Calculated properties

Within PBE+D3(BJ), In₂Ga₃As₃Bi₂ (space group R3m) (on the lattice of In2Ga3As3Sb2) is found to have a density of states within about 0.2 eV of the Fermi level of 0.140 states/eV per atom. Within DFT (PBE), tetragonal YC₂ (+3% biaxial strain in the (100) plane) is found to have a density of states within about 0.2 eV of the Fermi level of 0.282 states/eV per atom, a mean Fermi velocity of 8.546 10⁵ m/s, an energy relative to the unstrained cell of 21.99 meV/atom and a mean in-plane stress, positive in tension of 7.992 GPa. Within DFT (PBE), Pd₂GeBi (space group Cm) (+1% uniaxial strain along [100]) is found to have a density of states within about 0.2 eV of the Fermi level of 0.356 states/eV per atom, an energy relative to the unstrained cell of 0.306 meV/atom and a uniaxial stress, positive in tension of 0.571 GPa. Within DFT (PBE), TiMoSi4 (space group Amm2) is found to have a density of states within about 0.2 eV of the Fermi level of 0.582 states/eV per atom.